LDA+SOC run on Fr2NaH3 (space group I4/mmm) (remark: doubtful) finished: hole mass (harmonic mean over directions) = 1.948 m_e